CaFeO3 (P-1, triclinic) | r2SCAN+U | effective mass of holes in a direction inclined at 6° to [11−1] 2.7 m₀ | effective mass of holes in a direction inclined at 18° to [1−1−1] 7.7 m₀ | effective mass of holes in a direction inclined at 8° to [101] 29 m₀
CuAuGa2S4 (I-4) | DFT-r2SCAN | in-plane (ab) hole effective mass 1.3 m₀ | effective mass of holes in the c direction 0.73 m₀
TlNiCoCl6 (P312, trigonal) | r2SCAN+U+rVV10 | in-plane (ab) hole effective mass 1.5 m₀ | effective mass of holes in the c direction 0.81 m₀
AgTa(AsO4)2 (P-3m1, trigonal) | DFT-r2SCAN | in-plane (ab) hole effective mass 2.9 m₀ | effective mass of holes in the c direction 10 m₀
BaAg2GeTeSe3 (P1, triclinic) | r2SCAN+rVV10 | hole mass 15° off the ab-plane normal 0.29 m₀ | effective mass of holes in a direction inclined at 15° to [1−11] 0.38 m₀ | effective mass of holes in a direction inclined at 21° to [10−1] 0.73 m₀
MgMnP2O7 (P21/c) | r2SCAN+U | mh at 13° to the (100) plane normal 5.8 m₀ | hole eff. mass (13° from c) 12 m₀
Ca2NF (R3m, rhombohedral) | DFT-r2SCAN | in-plane (ab) hole effective mass 4.9 m₀
NaVCl4 (C2/c) | r2SCAN+U+rVV10 | hole eff. mass (9° from c) 1.7 m₀ | mh* (∥ b) 3.5 m₀ | mh at 9° to the (100) plane normal 8.0 m₀
Fe5(TeO3)6Cl2 (P1, triclinic) | r2SCAN+U+rVV10 | effective mass of holes in a direction inclined at 18° to [110] 16 m₀ | effective mass of holes in a direction inclined at 21° to [1−11] 31 m₀
Tl2CdSnTe4 (I-42m, tetragonal) | r2SCAN+rVV10 | in-plane (ab) hole effective mass 0.31 m₀ | effective mass of holes in the c direction 1.4 m₀
CsV3O8 (P2_1/m, monoclinic) | DFT-r2SCAN | mh* (∥ b) 6.1 m₀ | mh* (∥ a) 6.2 m₀
C12H15Br3 (P-1, triclinic) | r2SCAN+rVV10 | hole effective mass mh* at 8° from [100] 1.1 m₀ | effective mass of holes in a direction inclined at 22° to [011] 3.4 m₀ | effective mass of holes in a direction inclined at 4° to [01−1] 31 m₀
Ho2Te5O13 (P-1, triclinic) | r2SCAN+rVV10 | effective mass of holes in a direction inclined at 9° to [101] 1.2 m₀ | hole effective mass at 9° from the normal to the ac plane 4.2 m₀ | effective mass of holes in a direction inclined at 22° to [10−1] 5.6 m₀
CsNaCeS3 (P2_1/m, monoclinic) | r2SCAN+rVV10 | mh* (∥ b) 2.6 m₀ | hole effective mass along [101] 3.8 m₀ | effective mass of holes in a direction inclined at 7° to [10−1] 10 m₀
Na4SrF6 (R-3c, rhombohedral) | DFT-r2SCAN | in-plane (ab) hole effective mass 4.7 m₀ | effective mass of holes in the c direction 4.9 m₀
CsSrHoCl6 (P312, trigonal) | r2SCAN+rVV10 | in-plane (ab) hole effective mass 15 m₀ | effective mass of holes in the c direction 8.8 m₀